CTi4 (R-3m) by r²SCAN => ε1 at 633 nm 2.9, imaginary relative permittivity (2nk) at 633 nm 15
Ba4ErO12Ru3 (Cm) by r²SCAN => shortest Ru–O bond length 1.92 Å, shortest Er–O bond length 2.18 Å, shortest Ba–O bond length 2.76 Å